Within r2SCAN, a substitutional manganese impurity at the iridium site in NaPbIrH₆ (F-43m) (1 in 4) is found to have an energy of substitution of 2.6 eV.
Within HSE06, a substitutional gallium impurity at the zinc site (site 2 of 4) in ordered ZnS₀.₇₅Se₀.₂₅ (Pmc2₁) (1 in 16) (remark: doubtful: it includes the strain energy of another functional's geometry) is found to have an energy of substitution of 1.9 eV.
A substitutional aluminum impurity at the indium site in Sc₁₀In₃Te₃ (P-62m) (1 in 6) was studied in r²SCAN+SOC (remark: doubtful: it includes the strain energy of another functional's geometry), where its energy of substitution equals 0.3 eV.
A substitutional copper impurity at the nickel site in Ti₂NiAu (P4mm) (1 in 8) was studied in r2SCAN, where its energy of substitution equals 0.1 eV.